First-principles data

## amorphous InGaZnO4 of low density (4.75 g/cm³), In atom (bonded to 5 O; 3.65 Å from the defect) at an O vacancy holding one H (charge -1; as H on metal; the missing O was bonded to 2 In and 1 Zn; nearest metals In at 1.4 Å, In at 2.4 Å, Zn at 2.6 Å, Ga at 3.1 Å and In at 3.7 Å)
r²SCAN results
remark: not checked against measurements; a learned potential made the glass; metals trap two of the electrons, and in HSE06 such forms are almost never as stable as charge +1; without the cell's charged background, about 0.2 eV higher per unit of positive charge; with the core hole its sign may differ
initial-state contribution to the In 1s binding energy shift from the average over In atoms in the defect-free film: 0.10 eV
initial-state indium 1s core-electron binding energy minus that of the same atom without the defect: -0.06 eV